Calculated properties

HISS run on Fe5PtPd4 (P4/mmm), (1 0 1) facet, slab thickness = 10.6 Å (remark: doubtful: the run may have ended in a false, metastable or unconverged electronic or spin state) finished: D(E) averaged from about 0.2 eV below to about 0.2 eV above EF = 0.268 states/eV per atom, spin polarization near EF = -24.56 %, maximum atom-resolved spin moment = 3.558 Bohr magnetons
DFT (r2SCAN) run on LaGa6 (P4/nbm), (1 0 1) facet, slab thickness = 9.4 Å finished: D(E) averaged from about 0.2 eV below to about 0.2 eV above EF = 0.337 states/eV per atom
MS-B86bl run on Y3PSb2 (I4/mmm), (1 1 0) facet, slab thickness = 11.9 Å finished: D(E) averaged from about 0.2 eV below to about 0.2 eV above EF = 0.094 states/eV per atom
DFT (PBEsol) run on B2 SmRh, (1 1 0) facet, slab thickness = 9.7 Å finished: D(E) averaged from about 0.2 eV below to about 0.2 eV above EF = 5.177 states/eV per atom, spin polarization near EF = 85.21 %, maximum atom-resolved spin moment = 5.553 Bohr magnetons
DFT (LDA) run on MgSc2N (P63/mmc), (10-10) facet, slab thickness = 8.3 Å finished: D(E) averaged from about 0.2 eV below to about 0.2 eV above EF = 0.952 states/eV per atom
DFT (r2SCAN) run on CaNbO3 (Pnma), (1 0 0) facet, slab thickness = 8.5 Å finished: D(E) averaged from about 0.2 eV below to about 0.2 eV above EF = 0.457 states/eV per atom
hybrid DFT (HSE06) run on Zr2PtPdGa2 (P-6m2), (11-20) facet, slab thickness = 8.9 Å finished: D(E) averaged from about 0.2 eV below to about 0.2 eV above EF = 0.630 states/eV per atom
HSEsol run on Y3NiGa3Si2 (P-62m), (10-10) facet, slab thickness = 11.8 Å finished: D(E) averaged from about 0.2 eV below to about 0.2 eV above EF = 0.226 states/eV per atom
DFT (LDA) run on Ca3Mg2In3 (Immm), (010) surface, 4.9 Å film (remark: doubtful) finished: D(E) averaged from about 0.2 eV below to about 0.2 eV above EF = 0.368 states/eV per atom
OFR2 run on Zr5C4 (R-3m) finished: D(E) averaged from about 0.2 eV below to about 0.2 eV above EF = 0.431 states/eV per atom
DFT (PBEsol) run on TiNb3C2N2 (I4/mmm), (1 0 0) facet, slab thickness = 6.6 Å finished: D(E) averaged from about 0.2 eV below to about 0.2 eV above EF = 0.436 states/eV per atom
WC run on Ca3Mg4 (I4/mmm) (remark: doubtful) finished: D(E) averaged from about 0.2 eV below to about 0.2 eV above EF = 0.602 states/eV per atom
DFT (r2SCAN) run on SnGe3 (R-3), (11-20) facet, slab thickness = 15.5 Å finished: D(E) averaged from about 0.2 eV below to about 0.2 eV above EF = 0.296 states/eV per atom
DFT (r2SCAN) run on Pd2AuGa2 (P4/mbm), (100) surface, 3.6 Å film finished: D(E) averaged from about 0.2 eV below to about 0.2 eV above EF = 0.535 states/eV per atom
DFT (PBEsol) run on Sc2N (I41/amd), (0 0 1) facet, slab thickness = 11.8 Å finished: D(E) averaged from about 0.2 eV below to about 0.2 eV above EF = 0.967 states/eV per atom
r2SCAN+D3(BJ)-ATM run on Ti2Ta2Ru3Cu (R3m), (11-20) facet, slab thickness = 6.6 Å finished: D(E) averaged from about 0.2 eV below to about 0.2 eV above EF = 0.805 states/eV per atom